Computed values

Co₄Lu₃YC₄ [I4̄2m] / PBEsol / bulk modulus B_0: 157 GPa
AgY₂C [R3̄m] / MACE-MPA-0 (machine-learned potential) / bulk modulus B_0: 65 GPa